{"compound": "vacant N site close to the coherent, pseudomorphic Al₀.₂₅Ga₀.₇₅N/GaN(0001) interface", "system": "4.2 Å into the GaN from interface 1, the Ga face, (0001), of GaN against Al0.25Ga0.75N, total charge +1, reaction: the N vacancy + H2 → 2 H on its cations", "method": "r2SCAN", "remark": "one path at one site in one model; not checked against measurements", "forward barrier [eV]": 0.12, "reverse barrier [eV]": 1.92, "reaction energy (final less initial state) [eV]": -1.80}
{"compound": "WS₂", "system": "recoiling S atom, 2H polytype, bonded to 3 W, 150-atom cell at 0 K, at r2SCAN+rVV10's lattice, kicked about 3° off [10-10], 65° from pointing at a bonded neighbour, on a line that passes 1.4 Å from the W atom 3.7 Å ahead", "method": "r2SCAN molecular dynamics", "remark": "not checked against measurements; may be off, as a trajectory didn't conserve energy well; from the kinematics of one head-on collision with a free atom", "minimum H ion energy to give the threshold recoil (for any lasting damage) [eV]": 200, "minimum He ion energy to give the threshold recoil (for any lasting damage) [eV]": 60.0, "minimum B ion energy to give the threshold recoil (for any lasting damage) [eV]": 31.4, "minimum F ion energy to give the threshold recoil (for any lasting damage) [eV]": 25.4, "minimum Ar ion energy to give the threshold recoil (for any lasting damage) [eV]": 24.0, "minimum As ion energy to give the threshold recoil (for any lasting damage) [eV]": 28.2}
{"compound": "amorphous-phase InGaZnO₄", "system": "reaction In-O + H2 → In-H + H-O of one molecule with one In-O bond, at one 2.2 Å bond picked for a low transition state, with the attacked In bonded to 5 O, and the leaving O to 2 Zn and 2 In at angles of 103°, 104° and 105° to the bond", "method": "PBE0-D3(BJ) on r2SCAN+rVV10 geometries", "remark": "barely checked against measurements; a learned potential made the glass; other bonds change too; probably about 0.2 eV too low, to judge by coupled cluster on molecules; the search is unsure in glasses with a metal; reducing the cations instead may be far more favourable; next to no barrier is left with zero-point energy", "activation barrier (from the molecule's lowest state beside the bond) [eV]": 0.08}
{"compound": "amorphous-phase ZnSnO₃", "system": "reaction Zn-O + NH3 → Zn-NH2 + H-O of one molecule with one Zn-O bond, at one 2.01 Å bond picked for a low transition state, with the attacked Zn bonded to 4 O, and the leaving O to 2 Sn and 1 Zn at angles of 98° and 132° to the bond", "method": "rev-vdW-DF2 on r2SCAN+rVV10 geometries", "remark": "the same calculation in r2SCAN+rVV10 missed its lab check on reaction energies; a learned potential made the glass; other bonds change too; the search is unsure in glasses with a metal; the energy may include a settling of the glass", "reaction energy (from the free gas and the empty glass, negative if favourable) [eV]": 0.93}
{"compound": "CC(O)CHC(O)O* → OC(O)CHCO* + C* on Pt(111)", "method": "r2SCAN+rVV10//rev-vdW-DF2", "remark": "not checked against measurements", "reaction energy (each species adsorbed separately) [eV]": -0.46}
{"compound": "clean (110) surface of molybdenum", "system": "band of the antisymmetric stretch of H bonded to Mo and Si (mixed with the symmetric stretch of H bonded to Mo and Si; 2 modes per cell) at the reacting site after the step SiH4 → SiH3* + H*, 1.1 nm² cell", "method": "r2SCAN+rVV10", "remark": "the product may have lower forms", "share of the named motion in the band [%]": 60}
{"compound": "AlH(CH₃)₂* → Al(CH₃)₂* + H* over Al-terminated Al₃Ta(110) in the presence of 3.6 N(CH₃)₂ per nm²", "system": "1.4 nm² cell", "method": "optB88-vdW//rev-vdW-DF2", "remark": "this method puts whole depositions too far uphill; the layer rearranges into a higher form than its reference, and a lower one may exist", "reaction energy (each species adsorbed separately) [eV]": -0.25}
{"compound": "Mn_6 on β-Si₃N₄(101̄0) (4.5 NH₂ nm⁻² and 4.5 NH nm⁻²)", "system": "lowest form found, unreacted with the surface", "method": "HSE06+D3(BJ)//r2SCAN+rVV10", "remark": "the same calculation in r2SCAN+rVV10 missed its lab check; includes a change of depth between the clusters; its magnetic state differs between methods", "energy to split into adsorbed clusters of 4 and 2 atoms [eV]": 1.93}
{"compound": "Cr₂O₃ (011̄2) surface, no adsorbates", "system": "reaction Cr* + 3 CH3COOH(g) → Cr vacancy holding 3 H + Cr(CH3COO)3(g) at a top Cr atom (originally bonded to 5 O), 1.32 nm² cell", "method": "r2SCAN+rVV10", "remark": "this method missed its lab check on which materials etch; the last uptake includes an O atom's return to its site", "overall reaction energy per atom removed [eV]": -1.41}
{"compound": "3C-SiC", "space_group": "F-43m", "system": "Cu on C's site, charge +2, 1 unpaired electron, no free-carrier scattering, 1e20 defects/cm³", "method": "PBEsol (partly with r2SCAN force constants) + T-matrix and Boltzmann transport", "remark": "the same calculation in r2SCAN missed its lab check on dopants that give free carriers; the defect's scattering is probably a little low; leaves out scattering by the defect's spin or reorientation; may not be converged in the phonon mesh; rough, as its electronic state depends on the k-points; sensitive to a small gap between the defect's levels", "lattice thermal conductivity at 300 K (with only the defect's force-constant change) [W/(m K)]": 154}
{"compound": "Ir(CH2CHCH2)3 adsorbed on Ir(211) precovered with 2.2 CH2CHCH2 per nm²", "system": "1.82 nm² cell", "method": "r2SCAN+rVV10//rev-vdW-DF2", "remark": "the same calculation in rev-vdW-DF2 missed its lab check on clean surfaces", "adsorption energy (negative if bound) [eV]": -3.33, "change in adsorption energy from the clean surface (positive if weaker) [eV]": 2.98}
{"compound": "Ni₃Al", "space_group": "Pm3̄m, no. 221", "system": "randomly placed Al atoms on Ni sites, 2.9 per 100 lattice sites, or 4% of the Ni sites, begun with parallel moments, atoms at rest, averaged over directions, two spin channels in parallel", "method": "PBEsol + Kubo-Greenwood", "remark": "the extrapolation to zero broadening is over 20% unsure; spin mixing could raise it; spin-orbit coupling, which is left out, would probably raise it; any ferromagnetism of this host is weak, and may not be real", "residual resistivity [μΩ cm]": 23.6, "residual resistivity per defect concentration [μΩ cm per % of sites]": 8.2}